Computed values

With r2SCAN+rVV10, we obtain for the reaction [C6H13S]* + Hf(NMe2)4 → NMe2* + [C6H13S]Hf(NMe2)3 (Hf(NMe2)4 = tetrakis(dimethylamido)hafnium) at a full inhibitor layer of hexanethiol (bound by HexSH + OH* → C6H13S* + H2O; 4.2 per nm²), less one molecule per cell, on OH-terminated amorphous HfO2 (6.7 OH nm⁻²) (1.19 nm² surface unit cell) (remark: not checked against measurements; from a constrained structure, not a true saddle; one patch of a glass that a learned potential made; the constraint may raise the top) a ΔE‡ relative to the separated reactants of 0.31 eV and an activation barrier from the adsorbed state of 1.10 eV.
With optB88-vdW//r2SCAN+rVV10, we obtain for the reaction Ru(EtCp)2 → C14H17Ru* + H* (by C-H scission; Ru(EtCp)2 = bis(ethylcyclopentadienyl)ruthenium) at a full inhibitor layer of benzaldehyde (bound by benzaldehyde → C7H5O* + ½ H2; 2.5 per nm²) on clean Ru(0001) (1.57 nm² surface unit cell) (remark: not checked against measurements; the inhibitors move aside, over an unknown barrier) a ΔE‡ relative to the separated reactants of 1.07 eV, an activation barrier from the adsorbed state of 2.28 eV, a ΔETS = ETS(with inhibitor) − ETS(without inhibitor), best site on each surface of 2.75 eV and an energy change of reaction from isolated reactants to adsorbed products of 0.81 eV.
Calculations on the reaction Ru(tmm)(CO)3 → Ru(tmm)(CO)2* + CO* (Ru(tmm)(CO)3 = tricarbonyl(trimethylenemethane)ruthenium) at a full inhibitor layer of acetic acid (bound by AcOH → C2H3O2* + ½ H2; 7.4 per nm²) on clean W(110) (1.48 nm² surface unit cell) with r2SCAN+rVV10 (remark: not checked against measurements; from a constrained structure, not a true saddle) yield a ΔE‡ relative to the separated reactants of 6.61 eV, an activation barrier from the adsorbed state of 7.01 eV and a ΔETS = ETS(with inhibitor) − ETS(without inhibitor), best site on each surface of 12.34 eV.
With r2SCAN+rVV10, we obtain for the reaction Ru(acac)2(CO)2 → Ru(acac)(CO)2* + acac* (Ru(acac)2(CO)2 = bis(acetylacetonato)dicarbonylruthenium) on OH-terminated amorphous Ta2O5 (4.7 OH nm⁻²) (1.27 nm² surface unit cell) (remark: this method missed its lab check on barriers; from a constrained structure, not a true saddle; one patch of a glass that a learned potential made; the slab has a lower form) a ΔE‡ relative to the separated reactants of 0.40 eV.
With ωB97M-V//r2SCAN+rVV10, we obtain for the reaction [C2H3O2]* + HfCp(OMe)3 → OMe* + [C2H3O2]Hf(C5H5)(OMe)2 (HfCp(OMe)3 = (cyclopentadienyl)trimethoxohafnium) at a full inhibitor layer of acetic acid (bound by AcOH + NH2* → C2H3O2* + NH3; 4.3 per nm²) on a-Si3N4 with an areal density of 4.3 per nm² for NH2 and 4.3 per nm² for NH (1.16 nm² surface unit cell) (remark: not checked against measurements; a higher saddle may lie on the way; from a constrained structure, not a true saddle; its edge-sharing tetrahedra may be unusually reactive; one patch of a glass that a learned potential made; the slab has a lower form) a ΔE‡ relative to the separated reactants of 0.33 eV and an activation barrier from the adsorbed state of 1.30 eV.
Calculations on the reaction Mo(PhEt)2 → C16H19Mo* + H* (by C-H scission; Mo(PhEt)2 = bis(ethylbenzene)molybdenum) at a full inhibitor layer of ethanol (bound by EtOH → C2H5O* + ½ H2; 5.9 per nm²) on clean Mo(110) (1.54 nm² surface unit cell) with optB88-vdW//r2SCAN+rVV10 (remark: not checked against measurements; an unconfirmed saddle) yield a ΔE‡ relative to the separated reactants of 0.73 eV, an activation barrier from the adsorbed state of 1.38 eV and a ΔETS = ETS(with inhibitor) − ETS(without inhibitor), best site on each surface of 3.59 eV.
Calculations on the reaction O-H* + Hf(MeCp)2Me(OMe) → O-Hf(MeCp)2Me* + MeOH (Hf(MeCp)2Me(OMe) = methoxo(methyl)bis(methylcyclopentadienyl)hafnium) at a full inhibitor layer of acetic acid (bound by AcOH + OH* → C2H3O2* + H2O; 3.4 per nm²), less one molecule per cell, on OH-terminated amorphous SiO2 (4.1 OH nm⁻²) (1.45 nm² surface unit cell) with optB88-vdW//r2SCAN+rVV10 (remark: not checked against measurements; one patch of a glass that a learned potential made; the slab has a lower form) yield a ΔE‡ relative to the separated reactants of -0.47 eV, an activation barrier from the adsorbed state of 0.87 eV, a ΔETS = ETS(with inhibitor) − ETS(without inhibitor), best site on each surface of 0.70 eV, an energy change of reaction from isolated reactants to adsorbed products of -0.69 eV and a ΔE_rxn (separated reactants → separated products) of -0.73 eV.
With rev-vdW-DF2//r2SCAN+rVV10, we obtain for the reaction C6H6N* + H2 → aniline + H* at a full inhibitor layer of aniline (bound by aniline → C6H6N* + ½ H2; 2.0 per nm²) on clean Co(0001) (1.47 nm² surface unit cell) (remark: r2SCAN+rVV10 missed its lab check on layers' densities and losses) a ΔE‡ relative to the separated reactants of 0.34 eV, a largest barrier from a minimum on the path itself of 0.34 eV, an energy change of reaction from isolated reactants to adsorbed products of -0.77 eV, a ΔE_rxn (separated reactants → separated products) of 0.56 eV and a byproduct desorption energy, E_des of 1.32 eV.
With optB88-vdW//r2SCAN+rVV10, we obtain for the reaction [CH3O]* + Ru(EtCp)2 → EtCp* + [CH3O]Ru(EtCp) (Ru(EtCp)2 = bis(ethylcyclopentadienyl)ruthenium) at a full inhibitor layer of trimethoxy(propyl)silane (bound by Si(nPr)(OMe)3 → SiC5H13O2* + CH3O*; 1.7 per nm²) on pristine (100) surface of TiN (1.78 nm² surface unit cell) (remark: not checked against measurements; from a constrained structure, not a true saddle) a ΔE‡ relative to the separated reactants of 5.24 eV.
With rev-vdW-DF2 on r2SCAN+rVV10 geometries, we obtain for the reaction Si-H + HF → Si-F + H2 of one molecule with one Si-H bond in Si-rich hydrogenated amorphous silicon nitride (a-SiN:H, 13 at.% H, Si52N56H16 supercell) (at one 1.48 Å bond picked as typical, with the attacked Si bonded to 1 H, 2 N and 1 Si, and the leaving H to 1 Si) (remark: barely checked against measurements; the glass is a bond-switching model; probably about 0.2 eV too low, to judge by coupled cluster on molecules) an energy of the transition state with respect to the separated reactants (free molecule and glass) of 1.30 eV and an activation energy relative to the molecule's lowest-energy state next to the bond of 2.04 eV.
Calculations on the reaction O-H* + Sn(OMe)4 → O-Sn(OMe)3* + MeOH (first ligand exchange) on hydroxylated wurtzite ZnO(0001), with 5.6 bridging OH per nm² (1.08 nm² cell) with HSE06-D3(BJ)//r2SCAN+rVV10 (remark: r2SCAN+rVV10 missed its lab check on barriers; the polar slab has an unscreened field) yield a ΔETS with reactants at infinite separation as reference of -2.66 eV and a reverse reaction barrier relative to the adsorbed product state of 0.07 eV.
With r2SCAN+rVV10, we obtain for the reaction B-N + H2 → B-H + H-N of one molecule with one B-N bond in amorphous sp²-BN (minimum over the sampled bonds of this type) (remark: barely checked against measurements; the glass is a bond-switching model; probably about 0.2 eV too low, to judge by coupled cluster on molecules; the H passes by way of another atom) an energy of the transition state with respect to the separated reactants (free molecule and glass) of 0.19 eV.
Calculations on the reaction Si-O + HCl → Si-Cl + H-O of one molecule with one Si-O bond in amorphous Si2N2O (at one 1.64 Å bond picked as typical, with the attacked Si bonded to 1 O and 3 N, and the leaving O to 2 Si at an angle of 126° to the bond) with PBE0-D3(BJ) on r2SCAN+rVV10 geometries (remark: barely checked against measurements; a learned potential made the glass; probably about 0.2 eV too low, to judge by coupled cluster on molecules) yield an energy of the transition state with respect to the separated reactants (free molecule and glass) of 2.83 eV and an activation energy relative to the molecule's lowest-energy state next to the bond of 2.91 eV.
Calculations on the reaction Si-Si + HCl → Si-Cl + H-Si of one molecule with one Si-Si bond in a-SiC:H with 42 at.% H (modeled as Si40C44H60) (one representative reaction site, Si(a)–Si(b) = 2.4 Å, attacked Si(a) bonded to 1 H, 1 C, 2 Si, leaving Si(b) bonded to 3 C, 1 Si, ∠Si(a)–Si(b)–X = 89°, 111°, 119°) with rev-vdW-DF2 on r2SCAN+rVV10 geometries (remark: barely checked against measurements; the glass is a bond-switching model; other bonds change too; probably about 0.2 eV too low, to judge by coupled cluster on molecules; the highest of 2 saddles) yield an energy of the transition state with respect to the separated reactants (free molecule and glass) of 1.34 eV and an activation energy relative to the molecule's lowest-energy state next to the bond of 1.52 eV.
With r2SCAN+rVV10, we obtain for the reaction Mo(cht)(CO)3 → Mo(cht)(CO)2* + CO (Mo(cht)(CO)3 = tricarbonyl(cycloheptatriene)molybdenum) at a full inhibitor layer of bis(dimethylamino)dimethylsilane (bound by SiMe2(NMe2)2 + H* → SiC4H12N* + C2H7N; 1.8 per nm²), less one molecule per cell, on OH-terminated amorphous Al2O3 (7.2 OH nm⁻²) (1.11 nm² surface unit cell) (remark: not checked against measurements; one patch of a glass that a learned potential made; the slab has a lower form) a ΔE‡ relative to the separated reactants of 0.35 eV, an activation barrier from the adsorbed state of 1.50 eV, a ΔETS = ETS(with inhibitor) − ETS(without inhibitor), best site on each surface of 0.16 eV, an energy change of reaction from isolated reactants to adsorbed products of -0.03 eV and a ΔE_rxn (separated reactants → separated products) of -0.21 eV.
Calculations on the reaction Si-CH3 + HF → Si-F + CH4 of one molecule with one Si-CH3 bond in organosilicate glass (SiCOH) with one methyl group to each Si (modelled as Si22C22O33H66) (at one 1.84 Å bond picked as typical, with the attacked Si bonded to 3 O and 1 C, and the leaving C to 3 H and 1 Si at angles of 109°, 111° and 113° to the bond) with PBE0-D3(BJ) on r2SCAN+rVV10 geometries (remark: barely checked against measurements; the glass is a bond-switching model; probably about 0.2 eV too low, to judge by coupled cluster on molecules) yield an energy of the transition state with respect to the separated reactants (free molecule and glass) of 1.62 eV and an activation energy relative to the molecule's lowest-energy state next to the bond of 1.99 eV.
With rev-vdW-DF2//r2SCAN+rVV10, we obtain for the reaction [C6H6N]* + CoCp2 → C5H5* + [C6H6N]Co(C5H5) (CoCp2 = bis(cyclopentadienyl)cobalt) at a full inhibitor layer of aniline (bound by aniline → C6H6N* + ½ H2; 5.4 per nm²), less one molecule per cell, on bare Cu(111) (1.48 nm² cell) (remark: not checked against measurements; a lower path may exist; an inhibitor lifts off the surface, over an unknown barrier; from a constrained structure, not a true saddle) a ΔE‡ relative to the separated reactants of 3.57 eV and an activation barrier from the adsorbed state of 4.34 eV.
Calculations on the reaction AsH3(g) → AsH2* + H* (dissociative adsorption; AsH2 goes to the Ge atom and H to the Sn atom) at neighbouring atoms of two dimers in one row (bare Ge and bare Sn) on bare germanium (001) wafer surface, 2×1 reconstructed (surface cell area 2.56 nm²) with rev-vdW-DF2//r2SCAN+rVV10 (remark: r2SCAN+rVV10 missed its lab check on barriers) yield a ΔETS with reactants at infinite separation as reference of -0.01 eV and a reverse activation barrier Ea(rev) of 0.80 eV.